Cd5ZnSe3Te3 in P3m1, Sb substituting for Te (site 2 of 3), 1 in 9 / GGA-PBEsol / calculated gap between filled and empty levels: 0.000 eV
hexagonal WSi2 in P6222, S substituting for Si, 5.56% S / HSE / calculated gap between filled and empty levels: 0.000 eV